First-principles data

an SnS-type monolayer of SnGeSSe (Ge and Se above, Sn and S below) (in a form with the polar displacement turned along the zigzag axis, on the polar form's lattice) was studied in r²SCAN (remark: not checked against measurements), where its E_tot w.r.t. the polar form equals 441.65 meV per 4-atom cell.

Janus monolayer SnSiSe2 of SnS type with Si–Se in the top sublayer and Sn–Se in the bottom sublayer (in a form with no polar shift, on its own relaxed lattice) was studied in r2SCAN+rVV10 (remark: not checked against measurements; the gap closes away from the polar form, so it's sensitive to the k-mesh), where its E_tot w.r.t. the polar form equals 238.10 meV per 4-atom cell.

Within r2SCAN+rVV10, an SnS-type monolayer of SnSiTe2 (Si and Te above, Sn and Te below) (lowest form kept from a search in a 3×1 cell, on the polar form's lattice, space group P1) (remark: not checked against measurements; only roughly relaxed, and may have returned to the polar or another known form) is found to have an E_tot w.r.t. the polar form of -23.00 meV per 4-atom cell, a magnitude of ΔV across it of 0.44 V and a thickness t between the top and bottom planes of atoms of 4.93 angstrom.

Within r²SCAN, an SnS-type monolayer of SnGeSeTe (Ge and Te above, Sn and Se below) (in a form with no polar shift, on the polar form's lattice) (remark: not checked against measurements) is found to have an E_tot w.r.t. the polar form of 180.87 meV per 4-atom cell.

SnS-type Sn2SSe monolayer, SnS side up and SnSe side down (lowest form kept from a search in a 2×2 cell, on the polar form's lattice, space group P1) was studied in r2SCAN+rVV10 (remark: not checked against measurements; only roughly relaxed, and may have returned to the polar or another known form), where its E_tot w.r.t. the polar form equals 27.00 meV per 4-atom cell, its magnitude of ΔV across it equals 0.01 V and its thickness t between the top and bottom planes of atoms equals 2.95 angstrom.

Janus monolayer PbSnTe2 of SnS type with Sn–Te in the top sublayer and Pb–Te in the bottom sublayer (in a form with no polar shift, on its own relaxed lattice) was studied in GGA-PBEsol (remark: not checked against measurements; it has no polar well), where its E_tot w.r.t. the polar form equals 0.00 meV per 4-atom cell.

Within HSE06 on r2SCAN+rVV10 geometries, monolayer SnSiSSe in the SnS structure (Si, Se above, Sn, S below) (in a form with no polar shift, on the polar form's lattice) (remark: not checked against measurements) is found to have an E_tot w.r.t. the polar form of 647.84 meV per 4-atom cell.